Calculated properties

* OH⁻ attack on cluster-modeled low-k organosilicate (Si(OH)$_2$F-CH$_3$) in water with Si-C bond rupture, extra explicit waters: 3, etchant: 1 M, mechanism: associative: LC-ωPBE-D3(BJ)/SMD//B3LYP-D4 (remark: this method missed its lab check; the change with temperature is unreliable) log10 of the Eyring rate per bond in s⁻¹ (80 °C, 1 mol/L of etchant) -9.0
* β-Si$_3$N$_4$(0001) (NH$_2$: 6.0 nm⁻², NH: 6.0 nm⁻²), band of the N-H stretch of hydrogen-bonded NH2 bonded to two Si (2 modes per cell) at the reacting site after the step N-MoF5* + N2H4 → N-MoF4(NHNH2)* + HF (earlier: MoF6 binds at N-H and loses F as HF; one surface proton had also moved), 1.5 nm² surface cell: DFT (PBEsol) (remark: the product may have lower forms) mean length of the stretching bonds 1.065 Å